Computed values

## Co (space group Fm-3m), B-steps, running along a close-packed direction with triangular microfacets, on the (111) surface, obtained from the unreconstructed stepped (553) surface with single-layer steps and 9.2 Å terraces
RPBE on rescaled PBEsol geometries results
remark: such dipoles came out smaller than the few measured ones
step dipole moment per repeat unit (positive when it reduces the work function): 0.198 D